Computed values

crystal; symmetry; case; experiment; theory; remark; result
YSc4In3N8; P2/m, monoclinic; neutral V_N (next to 3 In, 2 Sc and 1 Y), 32-atom host supercell, chemical potentials taken from the elemental phases; -; HSE06; doubtful: it includes the strain energy of another functional's geometry; defect formation energy 2.87 eV
Fe8Pt; I4/mmm; -; -; PBEsol+DMFT; -; "largest local d moment surviving at long times in the paramagnet 2.159 Bohr magnetons; maximum instantaneous local moment of a d shell 2.543 Bohr magnetons"
KCaClBr2; Cmcm, orthorhombic; -; -; SevenNet-0 (machine-learned potential); without LO-TO splitting; highest phonon wavenumber at q = 0 (without LO–TO splitting) 212 cm-1
MgCd7Se4Te4; P3m1, trigonal; large pair separation; -; r2SCAN; doubtful: the cells may differ in a second way, such as a distortion that only some of them made, so their differences needn't come from the stated change; defect–defect interaction energy (negative if attractive) -0.222 eV
SrAl4O7; C2/c; -; SrAl4O7 (C2/c): optical gap = 5.11 eV (powder, doped with 15% Dy3+, combustion synthesis, UV absorption); HSE06; -; "computed largest gap near EF 5.546 eV; computed gap between the highest occupied and lowest unoccupied levels 5.546 eV"
ZrCo2P2; P-3m1, trigonal; -; -; r2SCAN; -; "a-axis lattice constant 3.644 Å; c-axis length 6.049 Å; calculated density 6.471 g/cm³; average nearest-neighbor distance 2.274 Å; smallest interatomic separation 2.172 Å"
CsNa2Bi; P-3m1; Se substituting for Bi, 1 in 8; -; PBEsol; -; substitutional energy -1.16 eV
HfZr2TaS8; C2/m; -; -; rev-vdW-DF2; -; N(E) within ~0.4 eV of EF 0.296 states/eV per atom
TiNbZnSn; Pmmm, orthorhombic; -; -; BEEF-vdW; -; N(E) within ~0.4 eV of EF 0.549 states/eV per atom
LiMnO2; Fddd; neutral Li-on-Mn antisite, 32-atom cell; -; r2SCAN; -; "average outward displacement of the defect's nearest neighbors 0.099 Å; largest displacement of a host atom 0.393 Å"
Sr4CaTe5; I4/mmm, tetragonal; (110) surface plane, film 9.8 angstroms in thickness; -; r2SCAN; -; VBM depth below vacuum 4.71 eV
CuNi2Ag3Al2; Pmm2, orthorhombic; -; -; EAM (force field); -; alloy formation enthalpy from the Pmm2 parent compounds Cu3Ag3Al2 and Ni3Ag3Al2 2.17 meV atom⁻¹